Ir2PtTi3 (P4/mmm), (001) biaxial strain, ε∥ = +2.4%, ε⊥ = 0 by HSE06 hybrid DFT -> calculated band gap 0.0 eV
Ge2PbSi5 (Cm) by HSE06 hybrid DFT -> calculated smallest direct gap 0.787 eV